Simulation summary

bare Ir(111), ordered monolayer of the sulfonic acid C8H18O3S (R-SO3H → RSO3* + ½ H2, R = octyl), 4.49 molecules per nm², 2 per cell
functional: r2SCAN+rVV10 on rev-vdW-DF2 geometries
remark: not checked against measurements; a thicker slab probably binds a little more strongly
monolayer formation energy per molecule from the uncoated substrate and the vapor (negative values favorable): -1.79 eV

bare α-Al2O3(1-102), surface Al atom (bonded to 5 O, and to O of the adsorbate; 0.2 Å below the adsorbate-free surface's top heavy atom; Al-O 1.80 to 2.09 Å, Al-adsorbate O 1.85 Å) beside reacted acetylacetone (enol) (split into C5H7O2 (on Al) and H (on O)), coverage 0.82 per nm²
functional: HSE06 ΔSCF on r2SCAN+rVV10 geometries
remark: its calibration, in a metal, may not carry over; other products may be lower
BE(Al 2p3/2) relative to E_vac of the surface prior to adsorption (single-line experimental calibration): 78.99 eV

4H-SiC (P63mc), Mg substitutional on Si complexed with the F interstitial, Si_h site, net magnetic moment 1 μB when the charge is -2 and 0 μB when it is -3
functional: HSE
remark: one charge is never the lowest (negative U); the pair isn't bound at some charges; such energies were too low in their lab check
vertical photoluminescence energy for electron capture at charge -2: 0.29 eV
vertical optical transition energy for electron ionization at q = -3: 1.61 eV
E_em for hole capture at q = -3 (vertical, if radiative): 1.53 eV
vertical photoionisation energy for hole release from charge state -2: 2.85 eV

Pd2Si (P-62m), dissolved W, element-rich limits at μ_i = μ_i(pure element) or where a vacancy formation energy reaches zero, other compounds neglected
functional: r²SCAN
remark: this method missed its lab check
activation energy for Pd-vacancy-mediated diffusion at equilibrium under Pd-rich conditions, referenced to the most stable site: 3.78 eV
equilibrium activation energy for diffusion by the Pd vacancy mechanism, relative to its most stable site (Si-rich limit): 1.92 eV

SiH3SiHSiH3 adsorbed on Co/Si-terminated CoSi(100) precovered with 1.9 (Cp) per nm², 1.56 nm² cell
functional: r2SCAN+rVV10//rev-vdW-DF2
remark: the same calculation in rev-vdW-DF2 missed its lab check on clean surfaces; the slab's lower magnetic state isn't used
formation energy relative to SiH4(g) and H2(g): -3.63 eV

2-atom Fe nucleus on H-terminated Si(111) (1 H per top Si), best structure found, including reacted configurations
functional: r2SCAN+rVV10
remark: an atom lies within the surface; the lowest form lies wholly beneath the top layer; it reacts with the surface, and a lower structure may well be missing
minimum Fe–Fe distance within the cluster: 2.57 Å
shortest distance to a surface Si atom: 2.33 Å
net Hirshfeld spin moment of the cluster: 0.0 μB
adhesion energy relative to the free cluster frozen in its supported geometry (positive = bound): 4.97 eV

TaN (P-62m), Ar trapped at a vacancy of Ta, the lowest of the inequivalent Ta sites
functional: r2SCAN+rVV10 on rescaled r2SCAN geometries
remark: not checked against measurements; the small cell strains the interstitial, raising its energy; includes the vacancy's move to another kind of site
log10 of the vacancy concentration per host atom required to trap 50% of the Ar at 100 °C: -100.2
log10 of the vacancy concentration per host atom required to trap 50% of the Ar at 400 °C: -55.9
log10 of the vacancy concentration per host atom required to trap 50% of the Ar at 800 °C: -35.4

amorphous form of In2O3, O atom (bonded to 4 In; 3.92 Å from the defect) at an O vacancy with one H 2.8 Å away (charge -1; as H on metal; the missing O was bonded to 4 In; the metals nearest to the vacant site are In at 1.8 Å, In at 2.1 Å, In at 2.1 Å, In at 2.6 Å and In at 3.7 Å)
functional: r²SCAN
remark: such values missed their lab check; a learned potential made the glass; it may ionize in a larger cell; metals trap two of the electrons, and in HSE06 such forms are almost never as stable as charge +1
¹⁷O quadrupolar coupling constant C_Q: 0.84 MHz
asymmetry parameter of the nuclear quadrupole interaction: 0.65

P at the symmetric Σ5 (210)[001] tilt GB in W (bcc), segregant areal density 1.11 nm^-2
functional: RPBE
remark: the same calculation in r2SCAN missed its lab check
segregation energy at the most stable site, relative to the most stable site in bulk W (negative = bound): -3.17 eV

amorphous In-Ga-Zn oxide (In:Ga:Zn = 3:2:1), O atom (of a hydroxyl; neighbours Ga at 1.87 Å (which has 4 O), In at 2.18 Å (6 O); H at 1.028 Å; 1.03 Å from the defect) at interstitial H (charge +1; as a hydroxyl; nearest metals Ga at 2.3 Å, Zn at 2.5 Å, Ga at 2.7 Å, In at 2.7 Å and Ga at 3.0 Å), 1 eV broadening, energy scale calibrated to ZnO's measured peak
functional: LAK with a full core hole on r2SCAN geometries
remark: not checked against measurements; a learned potential made the glass
O K-edge absorption cross section at the 1st of 2 peaks: 0.81 Mb
absolute height of the 2nd of 2 peaks in the oxygen K-edge absorption spectrum: 1.58 Mb

MgZnO2, Pmc2₁ phase, with 12.5% of Mg replaced by Sn (2.6 × 10^21 cm^-3), atomically ordered alloy, neutral dopants on a regular lattice, r2SCAN cell of the dopant-free crystal, SOC off
functional: HSE06 on r2SCAN geometries
remark: not checked against measurements; the host is distorted throughout the cell
doping shift ΔE_v of the lowest-energy component of the split VB edge: -0.280 eV
spectral weight carried by the lowest component of the split valence band maximum: 39 %
doping shift ΔE_v of the second-lowest-energy component of the split VB edge: 0.114 eV
spectral weight of the second-lowest VBM-derived level: 42 %

hydroxylated (0001) surface of wurtzite ZnO with 5.6 bridging OH groups per nm², surface O atom (bonded to H and 2 Zn; donating an H bond to O; 0.2 Å above the adsorbate-free surface's top heavy atom; one of 2 alike) beside the adsorbed product of the step O-InMe(dmp)* + H2O → O-In(OH)(dmp)* + CH4 (earlier: InMe2(dmp) binds at O-H and loses Me as CH4; dmp = 3-dimethylaminopropyl), θ = 0.92 nm⁻²
functional: r2SCAN ΔSCF on r2SCAN+rVV10 geometries
remark: its lab check passed, but had no case like this; the slab has an unscreened polarization field; the slab's own field lowers the top's lines by roughly 0.2 eV against the substrate's; the product may have lower forms
BE(O 1s) relative to E_vac of the surface prior to adsorption (single-line experimental calibration): 534.02 eV
ΔBE(O 1s) vs. the substrate peak: 0.74 eV
initial-state term of ΔE_B(O 1s) relative to the substrate line: -0.16 eV

ZrHfO4 (Pc), Y substitutional on Hf complexed with the H interstitial, polar orthorhombic phase, Hf and Zr in alternate (001) planes, charge +1, spin 1/2, about C1 symmetry, nucleus: Zr with 7 O at 2.09 to 2.27 Å, 2.11 Å from the atom with the most spin
functional: DD-PBE0 on HSE06 geometries
remark: the isotropic part lacks core polarization
axial hyperfine parameter b of ⁹¹Zr (defined by A∥ = a + 2b): 0.34 MHz

wurtzite AlN (P63mc), Hf on Al's site next to Mg on Al's site, charge +1, spin 1/2, about Cs symmetry, nucleus: N with 3 Al at 1.91 Å and 1 Mg at 2.18 Å, with the most spin
functional: HSE
smallest-magnitude principal value of the ¹⁴N hyperfine tensor: -13.8 MHz
¹⁴N HFC principal value A_ii (second largest in magnitude): -13.8 MHz
largest-magnitude principal component of the nitrogen-14 hyperfine interaction: 79.1 MHz
core polarisation term of the ¹⁴N isotropic HFCC: -30.8 MHz

monoclinic ZrO2 (P21/c), Mg on Zr's site next to N on O's site, in its lowest form at each charge
functional: HSE
remark: its two charges lie on unlike sites or axes; not checked against measurements
(0/+) CTL above the VBM: 2.39 eV
pressure coefficient of the (+1/0) transition level relative to the valence band maximum: -16 meV/GPa
pressure coefficient of the (+1/0) transition level relative to the conduction band, as depth below the CBM: 12 meV/GPa

Si2CN4 (Aea2), interstitial Mo
functional: r2SCAN with HSE06 band edges
remark: a lower state may be missing; such peaks were too low in GaN
E_em (radiative e⁻ capture, initial charge +1): 2.42 eV

(100)-oriented molybdenum with 7.6 × 10¹⁴ sulfur atoms/cm² added to its bare surface, recoil ejection of Mo from the surface, Mo kicked along the outward surface normal, bonded to the surface by 9 Mo-Mo and 4 Mo-S bonds, 1.25 Å beneath the topmost atom, 0.79 nm² supercell, T = 0 K
functional: r2SCAN molecular dynamics
remark: this method missed its lab check on differences between elements' cohesive energies; it probably has to squeeze past another atom; from the kinematics of one elastic head-on hit from behind, so not a sputtering threshold
lowest helium ion kinetic energy that can impart the threshold recoil: 53.4 eV
lowest neon ion kinetic energy that can impart the threshold recoil: 14.3 eV
lowest argon ion kinetic energy that can impart the threshold recoil: 9.89 eV
lowest krypton ion kinetic energy that can impart the threshold recoil: 8.25 eV
lowest xenon ion kinetic energy that can impart the threshold recoil: 8.42 eV
minimum electron kinetic energy needed to reach the recoil threshold: 282 keV

bilayer of HfSSe (S-Hf-Se from the bottom) on GaSe with its upper layer shifted 7/12 of the cell's long diagonal from AbbA AbC stacking, letters read from the bottom, capitals for anions, all layers strained to one lattice, AbbA BcA stacking at 1/3
functional: r2SCAN+rVV10
remark: not checked against measurements
ΔE_stack (reference: AbbA BcA): 16.96 meV per unit cell
vertical distance between the nearest atomic planes of adjacent layers: 3.281 Å
out-of-plane potential difference (top minus bottom, in vacuum): -61.7 mV

monoclinic Ga2O3, C substitutional on O complexed with a Ge substitutional on Ga, charge 0, at a 3-fold site of O and a 4-fold site of Ga, C1 symmetry, local vibrational mode: the highest of 2, mainly a stretch of Ge-C
functional: r²SCAN
kinetic energy distribution (KED) fraction for the C atom in the defect: 0.90
fractional contribution to the mode kinetic energy from a Ge neighbour 1.83 Å away from the C of the defect: 0.06

the second intermediate in the aqueous cleavage of the Si-As bond of SiF3-AsH2 (a cluster model of arsenic-doped silicon) by HF2⁻, 3 further explicit waters, etchant at 1 mol/L, associative path; at this point: adduct
functional: ωB97M-V/SMD//B3LYP-D4
WBI of the Si–As bond to the leaving group: 0.69
q_IAO(central Si): 1.81 e
IAO partial charge of the leaving arsenic atom: -0.29 e

V_O in amorphous Ga-Zn-O (Ga:Zn = 1:5 at. ratio)
functional: HSE06 (relaxed in HSE06)
remark: a learned potential made the glass; not checked against measurements; the RPA puts such levels lower in energy
standard deviation over samples of the +2/0 occupancy level, each charge at its most stable site: 0.18 eV

NbAs (I41md), free-standing 1.65 nm diameter [100] nanowire, 42 atoms/cell, cell formula Nb21As21
functional: r²SCAN
remark: this method missed its lab check on elements' work functions; partly reconstructed from the ideal cut; magnetic here, unlike the bulk, perhaps spuriously
work function: 4.01 eV

H2 adsorbed on Al/Rh-terminated RhAl(110) precovered with 3.0 N(CH3)2 per nm², 1.01 nm² cell
functional: r2SCAN+rVV10//rev-vdW-DF2
remark: the same calculation in rev-vdW-DF2 missed its lab check on clean surfaces; it may split as it lands
E_ad (negative = bound): -0.48 eV
ΔΔE_ads vs. clean surface (positive = weaker binding): 0.23 eV

amorphous SiO2 with 4.1 OH/nm², band of the bend of CH bonded to two C and Ru (the 3rd highest in wavenumber of 3 such; 5 modes per cell) at the reacting site before the step O-H* + O-Ru(EtCp)* → (O)2Ru* + EtCpH (earlier: Ru(EtCp)(dmpd) binds at O-H and loses dmpd as Hdmpd; dmpd = 2,4-dimethylpentadienyl), in-plane cell area of 1.5 nm²
functional: r2SCAN+rVV10
remark: such values missed their lab check in r2SCAN+rVV10; one small patch, and a learned potential made the glass
ω_harm (lowest mode of the band): 839 1/cm
ω_harm (highest mode of the band): 914 1/cm